First-principles data

| crystal | space group | case | theory | remark | result |
|---|---|---|---|---|---|
| K3Ag3As2 | R-3m | - | DFT-PBEsol | doubtful | direction-averaged optical dielectric constant 8.638; directionally averaged long-wavelength refractive index 2.939 |
| CuMgZnAlTe4 | I-4, tetragonal | - | DFT-PBEsol | - | direction-averaged optical dielectric constant 8.513; directionally averaged long-wavelength refractive index 2.918 |
| ThTlInF6 | P-6, hexagonal | - | N12 | - | direction-averaged optical dielectric constant 3.243; directionally averaged long-wavelength refractive index 1.801 |
| Ca2AlTaO6 | R-3, rhombohedral | - | AM05 | - | direction-averaged optical dielectric constant 4.357; directionally averaged long-wavelength refractive index 2.087; optical anisotropy Δn (n_e − n_o) -0.036 |
| Mg2Zn3Se5 | I-4m2, tetragonal | - | r²SCAN+D4 | - | direction-averaged optical dielectric constant 5.431; directionally averaged long-wavelength refractive index 2.330; optical anisotropy Δn (n_e − n_o) -0.033 |
| LiCu3TiTe4 | P-43m, cubic | - | HLE16 | - | direction-averaged optical dielectric constant 7.010; directionally averaged long-wavelength refractive index 2.648; optical anisotropy Δn (n_e − n_o) 0.000 |
| AgAlO2 | Pna21 | -2.4% biaxial strain in the (001) plane | DFT-PBEsol | doubtful | direction-averaged optical dielectric constant 4.585; directionally averaged long-wavelength refractive index 2.141 |
| NaSr2InBr6 | R3, rhombohedral | - | DFT-PBEsol | - | direction-averaged optical dielectric constant 3.365; directionally averaged long-wavelength refractive index 1.834; optical anisotropy Δn (n_e − n_o) -0.025 |
| TiPtO4 | I41md, tetragonal | - | DFT-PBEsol | doubtful | direction-averaged optical dielectric constant 9.696; direction-averaged lattice contribution to the thermal conductivity at room temperature 11.52 W/(m K); lattice thermal conductivity κ_⊥ (normal to c) at room temperature 11.12 W/(m K); lattice thermal conductivity in the c direction at room temperature 12.32 W/(m K); average κ_L at room temperature (isotopically pure) 11.56 W/(m K); directionally averaged long-wavelength refractive index 3.114 |
| ScLuO3 | P-6m2, hexagonal | - | DFT (LDA) | - | direction-averaged optical dielectric constant 3.943; directionally averaged long-wavelength refractive index 1.986; optical anisotropy Δn (n_e − n_o) 0.341 |
| Sr2LaNbO6 | C2/m, monoclinic | - | DFT (r2SCAN) | - | direction-averaged optical dielectric constant 4.292; directionally averaged long-wavelength refractive index 2.072 |
| ScInW2N6 | Pm, monoclinic | - | DFT-PBEsol | - | direction-averaged optical dielectric constant 8.364; directionally averaged long-wavelength refractive index 2.892 |